DFT results

DFT (PBEsol) run on GaLaSe2 (#31) finished: m_h* (harmonic average over directions) = 0.303 mₑ, G_VRH = 38.05 GPa, aggregate Young's modulus Y (VRH) = 95.11 GPa, ν_H = 0.250, longitudinal acoustic velocity (polycrystalline average) = 4.235 km/s
DFT (PBEsol) run on ordered Cd0.2Zn0.8Se0.8Te0.2 (#8) finished: m_h* (harmonic average over directions) = 0.197 mₑ, G_VRH = 24.45 GPa, aggregate Young's modulus Y (VRH) = 64.37 GPa, ν_H = 0.317, longitudinal acoustic velocity (polycrystalline average) = 4.054 km/s
DFT-LDA run on ThAgLiTl2O4 (#8) (remark: doubtful) finished: m_h* (harmonic average over directions) = 1.101 mₑ
HISS run on AlGa3P2AsSb (Pmm2) (remark: doubtful) finished: m_h* (harmonic average over directions) = 0.299 mₑ